First-principles data

Task: estimate the derived from the RPA on formation and cohesion (on PBEsol's orbitals) result for Ga₃Sr₂ (No. 63).
Answer: formation energy of a compound per Sr atom by the RPA -1.23 eV

Task: estimate the derived from the RPA on formation and cohesion (on PBEsol's orbitals) result for cubic Si₂Sr.
Answer: formation energy of a compound per Sr atom by the RPA -1.11 eV

Task: estimate the derived from the RPA on formation and cohesion (on PBEsol's orbitals) result for CrB-type GeSr.
Answer: formation energy of a compound per Sr atom by the RPA -1.32 eV